Simulation summary

At the HSE06 level, a neutral W antisite on the S site (site 5 of 7) in ordered W0.75Mo0.25S1.75Se0.25 (space group #6) (24-atom cell, from the pure elements) (remark: doubtful: it includes the strain energy of another functional's geometry) shows a defect formation energy of 6.46 eV.

At the r2SCAN level, Zr2TiN2 (space group C2/m) shows a shortest distance between two atoms of 2.035 Å.

At the PBEsol level, ordered CsTiTe0.5Se1.5 (space group #1) shows a volume of 35.6 Å³ per atom.

At the r2SCAN level, a neutral Zr antisite on the In site (12-fold site) in ZrIrIn5 (space group #123) (28-atom cell, from the pure elements) shows a defect formation energy of -0.50 eV.